HSE06 gives ilmenite-type calcium stannate a computed direct gap E$_{g}$,dir of 5.113 eV.
HSE06 gives aluminum niobate (AlNbO$_{4}$) [P2$_{1}$2$_{1}$2] (+0.5% (100) biaxial strain) a computed direct gap E$_{g}$,dir of 4.099 eV.
LC-ωPBE gives C$_{5}$H$_{6}$N$_{2}$O$_{4}$ [P-1] (at 6 gigapascals) a computed direct gap E$_{g}$,dir of 10.27 eV.
r²SCAN0 predicts that C$_{8}$H$_{4}$Cr$_{2}$Se$_{8}$P$_{2}$ [Cmce] has a computed direct gap E$_{g}$,dir of 2.358 eV.
HSE06@PBE predicts that a two-dimensional crystal of antimony trisulfide (Sb$_{2}$S$_{3}$) has a computed direct gap E$_{g}$,dir of 2.204 eV.
rSCAN predicts that Ca$_{3}$HfMn$_{2}$O$_{9}$ [P-3m1] has a computed direct gap E$_{g}$,dir of 2.405 eV.
HSE06 predicts that MnBSn [P21/m] (remark: doubtful) has a computed direct gap E$_{g}$,dir of 0.899 eV.
rSCAN gives Cs2NiBrCl5 [I4mm] a computed direct gap E$_{g}$,dir of 0.806 eV.